Computed values

We ran PBEsol on La2Fe2MnRhSi4 (space group C222) and found that its average bond length from Mn to its 4 closest atoms is 2.263 angstrom.
When hexagonal MoTe2 (+2% biaxial strain in (0001), no Poisson relaxation) is calculated with rev-vdW-DF2, the energy difference ΔE with respect to the unstrained lattice is 8.574 meV atom⁻¹ and the average in-plane stress (tensile positive) is 2.890 GPa.
When GeNiPtSi (space group #26) is calculated with HSE06, the heat of formation is -0.54 eV/atom.
We ran BEEF-vdW on Ge2Hf2NbTi (space group #115) and found that its calculated bandgap energy is 0.00 eV.
We ran r²SCAN+D3(BJ) on Bi2Se2Te (space group #12) and found that its highest Gamma-point phonon wavenumber of the calculated cell is 171.2 cm-1 and its mixing energy relative to Bi2Te3 and Bi2Se3 in the R-3m structure is -6.542 meV atom⁻¹.
We ran r2SCAN on As3PdZr2 (space group #115) (remark: without LO-TO splitting) and found that its highest Γ-point phonon frequency is 229 cm-1.
When ordered Ge0.5Si2.5N4 (space group #216) (under 4 GPa pressure) is calculated with HSE06, the calculated bandgap energy is 4.92 eV.
When GeLu2MgO6 (space group #146) (biaxially strained by -1.2% in the (0001) plane) is calculated with r2SCAN, the energy difference ΔE with respect to the unstrained lattice is 4.076 meV atom⁻¹ and the average in-plane stress (tensile positive) is -4.960 GPa.
When B3 MgTe (+2.4% uniaxial deformation along [110]) is calculated with HSE06, the calculated bandgap energy is 3.17 eV. When unstrained MgTe (zincblende, F-43m) is measured, the band gap is 3.4 eV (direct, low temperature).
We ran r²SCAN+rVV10 on ordered Hf0.75Zr0.25Se2 (space group #164) and found that its average volume per atom is 25.3 A^3/atom.
We ran WC on BiCaFeHfO6 (space group #146) (remark: not the ground state) and found that its average volume per atom is 13.2 A^3/atom.
When AsGa3P2 (space group #12) is calculated with PBEsol, the calculated bandgap energy is 0.46 eV.